Computed values

With rev-vdW-DF2, we obtain for SiOC(CF3)(CHC(CF3)(O)) adsorbed on Rh(100) a shortest O–Rh bond length between adsorbate and surface of 2.08 angstrom, a shortest C–Rh bond length between adsorbate and surface of 2.16 angstrom, a shortest Si–Rh bond length between adsorbate and surface of 2.35 angstrom, a r$_{max}$(O–C), adsorbate-internal bonds of 1.41 angstrom, a max. C-C bond length (adsorbate) of 1.55 angstrom and a d_O–Si of the adsorbed species of 1.69 angstrom.